Computed values

formula, space group, functional, result
Mg2In2Se4S, P-3m1, DFT-HSE06, computed band gap 1.67 eV
AgCd2AlS4(102) surface, I-42m, DFT-r2SCAN, surface energy per unit area 0.53 J m-2